DFT results

gaseous TiBr, name: titanium monobromide by CCSD(T)//ωB97X-D3(BJ) -> vertical ionization energy 7.02 eV
gaseous TiCl2(OMe)2, name: dichlorodimethoxotitanium by PBE0-D3(BJ)//ωB97X-D3(BJ) (remark: not checked against measurements) -> vertical ionization energy 10.31 eV, adiabatic ionization energy 9.82 eV, vertical electron affinity 0.79 eV, adiabatic electron affinity 1.59 eV, anion vertical detachment energy 2.23 eV